{"formula": "amorphous-phase Hf2Si2O5N2", "case": "reaction Si-O + HBr → Si-Br + H-O of one molecule with one Si-O bond, at one 1.6 Å bond picked for a low transition state and for a low product, with the attacked Si bonded to 3 O and 1 N, and the leaving O to 1 Si and 1 Hf at an angle of 137° to the bond", "xc": "transition-state theory on r2SCAN+rVV10", "remark": "not checked against measurements; a learned potential made the glass; other bonds change too; the search is unsure in glasses with a metal; the highest of 2 saddles; rough, as the saddle's unstable mode wasn't resolved; the attacked bond doesn't fully break; no tunnelling or back reaction", "lg r at 400 °C (reaction frequency r per bond in s⁻¹, gas uptake equilibrated at 1 bar)": -2.2, "lg r at 900 °C (reaction frequency r per bond in s⁻¹, gas uptake equilibrated at 1 bar)": 0.9}
{"formula": "ferroelectric t-PbZr0.5Ti0.5O3(001) (P4mm) between (001)-oriented gold plates with no voltage across them", "case": "16 cation planes thick, ending in (Zr,Ti)O2 below and PbO above, ordered alloy, fcc Au strained to fit the film, abrupt single-domain model, polarized toward the top interface, planes counted from the interface that the polarization points away from", "xc": "r2SCAN+rVV10", "remark": "not checked against measurements", "polar cation–anion off-centring along the film normal in cation layer 13 [Å]": 0.32, "polar cation–anion off-centring along the film normal in cation layer 14 [Å]": 0.40, "polar cation–anion off-centring along the film normal in cation layer 15 [Å]": 0.32, "polar cation–anion off-centring along the film normal in cation layer 16 [Å]": 0.51}
{"formula": "MoN", "sg": "No. 62", "case": "interstitial B atom (B_i), minimum-energy position, for B2H6 decomposing to dissolved B and free H2", "xc": "PBEsol on rescaled r2SCAN geometries", "remark": "not checked against measurements; the defect's cell may have distorted, which slightly raises its energy", "E_sol (no ZPE) [eV]": 3.55, "ZPE-corrected solution energy (ZPE from r2SCAN) [eV]": 3.24}
{"formula": "(001)-oriented polar orthorhombic Hf0.5Zr0.5O2 (space group Pca2_1) between short-circuited titanium-terminated TiN(111) electrodes", "case": "8 cation planes thick, ordered alloy, rock-salt TiN strained to fit the film, abrupt single-domain model, polarization counted from cubic fluorite, polarized from bottom to top, with one O vacancy between cation planes 5 and 6 from the bottom, on a site that is threefold in the bulk, one per 79 Å², neutral cell, planes counted from the interface that the polarization points away from", "xc": "r2SCAN+rVV10", "remark": "not checked against measurements; the film became distorted at an interface", "polar cation–anion off-centring along the film normal in cation layer 2 [Å]": 0.25, "polar cation–anion off-centring along the film normal in cation layer 3 [Å]": 0.26, "polar cation–anion off-centring along the film normal in cation layer 4 [Å]": 0.26, "polar cation–anion off-centring along the film normal in cation layer 5 [Å]": 0.26, "polar cation–anion off-centring along the film normal in cation layer 6 [Å]": 0.27, "polar cation–anion off-centring along the film normal in cation layer 7 [Å]": 0.18}
{"formula": "Cu", "sg": "Fm-3m", "case": "ordered alloy with Ti on 1 of 16 Cu sites, neutral Cu15Ti cell of symmetry Im-3m", "xc": "PBEsol", "average cell edge a reduced to the host unit cell [Å]": 3.596}
{"formula": "reaction Ni(CH2CHCH2)Cp(g) + 16 H2O(g) → Ni(s) + 8 CO2(g) + 21 H2(g)", "xc": "RPBE//rev-vdW-DF2", "remark": "this method missed its lab check, putting depositions too far uphill", "ΔE_elec of reaction [eV]": 5.52, "free energy of reaction, ΔG_r, at 200 °C and a partial pressure of 1 bar for each gas [eV]": -3.99, "free energy of reaction, ΔG_r, at 300 °C and a partial pressure of 1 bar for each gas [eV]": -5.22, "free energy of reaction, ΔG_r, at 400 °C and a partial pressure of 1 bar for each gas [eV]": -6.51}
{"formula": "amorphous mixed oxide of indium, gallium and zinc in the atomic proportions 2:1:3", "case": "Zn atom (bonded to 4 O; 2.68 Å from the defect) at interstitial H (charge -1; as H on metal; nearest metals Zn at 1.7 Å, Zn at 1.7 Å, Zn at 2.5 Å, Zn at 2.7 Å and In at 3.0 Å)", "xc": "HSE06 on r2SCAN geometries", "remark": "such values missed their lab check; a learned potential made the glass; usually not the lowest form at this charge; includes a lasting rearrangement of the glass", "nuclear quadrupole coupling constant C_Q of ⁶⁷Zn [MHz]": 16.0}
{"formula": "AlF3", "case": "recoiling F atom, α-AlF3 structure, bonded to 2 Al, 176-atom cell at 0 K, kicked along [-0.58 -0.37 0.94 1], 82° from pointing at a bonded neighbour, on a line that passes 0.9 Å from the F atom 2.8 Å ahead, one trajectory after a recoil of 18.8 eV", "xc": "r2SCAN molecular dynamics", "PKA kinetic energy at t = 3.26 fs [eV]": 18.18, "PKA kinetic energy at t = 4.07 fs [eV]": 17.82, "PKA kinetic energy at t = 6.54 fs [eV]": 16.25, "PKA kinetic energy at t = 9.08 fs [eV]": 13.81, "PKA kinetic energy at t = 13.71 fs [eV]": 7.61, "PKA kinetic energy at t = 21.17 fs [eV]": 3.64}
{"formula": "near-interfacial V_O defect with one H atom added, a-ZrO2 on a-Al2O3", "case": "distance from interface 1 into the amorphous ZrO2: 5.4 Å", "xc": "HISS", "remark": "one site in one model; a lower structure may be missing; the passivant doesn't stay bonded at the defect; not checked against measurements", "E_b(H) at constant q = +2 (vs. free H atom, E_b > 0 means bound) [eV]": 1.30}
{"formula": "La interstitial in a-MgSiO3", "case": "in charge state +3, mean value across supercells", "xc": "r²SCAN", "remark": "a learned potential made the glass", "QTAIM charge of La at the start of migration [e]": 2.25, "N↑ − N↓ in the initial state of migration [μB]": 0.0, "nearest-neighbor distance of La in the initial state of migration [Å]": 2.34, "initial-state strain energy of the glass matrix for migration [eV]": 4.04}
{"formula": "quartz-type GeO2", "case": "Si–Si complex (Si_Ge–Si_Ge), charge 0, C1 symmetry, local vibrational mode: the 10th highest of 16, in a phonon gap", "xc": "r²SCAN", "tilt of the oscillation direction away from the c-axis for the other Si atom of the defect complex [deg]": 61}
{"formula": "PtAl", "sg": "No. 198", "case": "free-standing 1.22 nm thick (100) film, film of 10 atomic layers, two mixed Al/Pt surfaces cut 0.92 Å above the underlying Al/Pt layer, top surface covered with an ordered nitrogen adlayer of 4.2 atoms nm⁻²", "xc": "RPBE on rescaled r2SCAN geometries", "remark": "not checked against measurements", "adsorption energy per N atom relative to ½ N2 (negative = bound, no ZPE) [eV]": 1.00}